Calculated properties

hybrid DFT (HSE06) run on orthorhombic Be4O3S (#38), +2% biaxial strain parallel to (001), zero out-of-plane strain finished: calculated minimum vertical band gap = 4.212 eV
MACE-MPA-0+D3(BJ) (machine-learned potential) run on Te4O4SeS3 (Cm) finished: VRH shear modulus G = 15.85 GPa, Hill-averaged Young's modulus = 40.71 GPa, maximum zone-centre phonon frequency ω_max of the modelled cell = 546.3 cm^-1, energy of mixing ΔE_mix (reference states: TeOSe and TeOS, both in space group P21/m) = -4.257 meV atom⁻¹, Hill-averaged Poisson ratio = 0.285
optB88-vdW run on Ni3In2Bi (P-6m2) finished: volume = 19 Å3/atom
DFT-LDA run on orthorhombic Cu2HgS2SnTe2 (#42) finished: DOS near EF (about ±0.4 eV) = 0.214 states/eV per atom
AM05 run on Cu4Zn2Ge2Se5S3 (P1) (remark: doubtful: it includes the strain energy of another functional's geometry) finished: E_f = -0.4 eV/atom
DFT-LDA run on tetragonal Al2SSn (#122) finished: calculated band gap = 0.9 eV
N12-SX run on MgTiSe3 (R-3), on the lattice of MgSiSe3 finished: calculated band gap = 1.0 eV
r²SCAN+SOC run on tetragonal Pd2SbSc (#139) finished: volume = 18 Å3/atom